Computed values

When orthorhombic Zr5In (Cmmm) is calculated with r²SCAN, the a-axis lattice constant is 4.467 Å, the cell length b is 13.77 Å, the c is 4.443 Å, the density is 6.939 g cm⁻³ and the average nearest-neighbour interatomic distance is 3.150 Å.

Experimentally, SnSe (Pnma) at ambient pressure has a density of 6.179 g/cm³ (273 K). When orthorhombic SnSe (Fmm2) (at 4 GPa) is calculated with rVV10, the a-axis lattice constant is 5.942 Å, the cell length b is 12.27 Å, the c is 5.942 Å, the density is 6.064 g cm⁻³, the average nearest-neighbour interatomic distance is 2.774 Å and the distance from selenium to the closest atom in its first coordination shell is 2.774 Å.